First-principles data

DFT (PBE) predicts that a neutral arsenic monovacancy (V<sub>As</sub>) in CuPt-ordered Ga<sub>2</sub>PAs (28-atom supercell) has a mean radial displacement of the defect's first coordination shell (positive outward) of -0.319 Å and a maximum atomic displacement in the host lattice of 0.338 Å. RPBE gives the (100) surface of Zn6TeS2Se3 in C2 (6.0 Å film) (remark: doubtful: it includes the strain energy of another functional's geometry) a specific surface energy of 0.35 J/m2. DFT (PBEsol) predicts that the (001) facet of PtCu<sub>2</sub> in I4/mmm (t<sub>film</sub> = 9.8 Å) has a mean nearest-neighbour distance of 2.536 Å, a separation of the film's two opposite outermost atomic planes of 8.336 Å and a shortest interatomic contact of 2.470 Å. DFT (PBE) predicts that the (010) facet of α-Bi<sub>2</sub>Pd (t<sub>film</sub> = 8.5 Å) has an E<sub>vac</sub> − E<sub>F</sub> of 4.29 eV. PBE+D3(BJ) gives the (11-20) surface of ZnSiN2 in R3m (9.3 Å film) (remark: doubtful: it includes the strain energy of another functional's geometry) a specific surface energy of 1.38 J/m2. Experiment gives HfC (phase not stated) a mean surface energy of 1.825 J/m² (1773 K, multiphase equilibrium). DFT (PBE) predicts that the (001) facet of rock salt HfC in Fm-3m (t<sub>film</sub> = 7.0 Å) has a specific surface energy of 1.76 J/m2. revPBE predicts that CuPt in P4/mmm has a B<sub>0</sub> of 178 GPa. PBE+D3 predicts that an ultrathin sheet of CuInP<sub>2</sub>Se<sub>6</sub> in P-31c (layer count 2) has an E<sub>vac</sub> − E<sub>CBM</sub> of 4.84 eV. DFT (PBE) gives a chlorine dopant on a tellurium site (Cl<sub>Te</sub>) (site 2 of 6) in a sheet of BiSb<sub>3</sub>Te<sub>6</sub> (1 out of 12) a lattice parameter along the a axis of 4.404 Å, a unit cell dimension b of 7.528 Å, a thickness excluding van der Waals radii of 7.415 Å, an average of the 3 shortest interatomic distances from the doping site of 2.944 Å and an areal strain based on area per atom of 1.632 %. DFT (PBEsol) predicts that Zr<sub>3</sub>Ag<sub>3</sub>In<sub>2</sub> in Pmm2 has a lattice parameter along the a axis of 4.999 Å, a unit cell dimension b of 6.302 Å and a cell parameter along the c axis of 5.059 Å. DFT (PBEsol) predicts that Ag<sub>9</sub>GaSn<sub>2</sub> in P-3m1 has an average DOS within approximately ±0.4 eV of the Fermi level of 0.310 states/eV per atom, a maximum zone-centre vibrational frequency of the computational cell of 161.5 cm⁻¹ and an energy of mixing ΔE<sub>mix</sub> (reference states: Ag<sub>3</sub>Ga and Ag<sub>3</sub>Sn, both in space group Pm-3m) of 10.15 meV/atom. DFT (PBE) gives Co<sub>2</sub>Cu in P-3m1 a net magnetic moment μ of 1.09 Bohr magnetons per atom. PBE+D3(BJ) gives In<sub>4</sub>AlGa<sub>3</sub>S<sub>3</sub>Se<sub>5</sub> in Pm an average distance between Ga and its 4 nearest neighbours of 2.493 Å and an average distance between Al and its 4 nearest neighbours of 2.459 Å. DFT (r2SCAN) predicts that an indium dopant on a silicon site (In<sub>Si</sub>) (site 2 of 2) in Si<sub>5</sub>GeN<sub>8</sub> in I-4 (doped with 20% indium) has a lattice parameter along the a axis of 6.660 Å, a cell parameter along the c axis of 6.836 Å, an average of the 4 shortest interatomic distances from the doping site of 2.041 Å and a per-atom volume change ΔV/V<sub>0</sub> of 10.26 %. PBE+D3 gives the (11-20) facet of SnGe<sub>5</sub> in P3m1 (6.3 Å thick hydrogen-passivated film) an ionization potential (IP) of 4.73 eV. B3LYP predicts that the (100) surface of TiGeO4 in Cmmm (6.4 Å film) has an E<sub>vac</sub> − E<sub>CBM</sub> of 4.52 eV.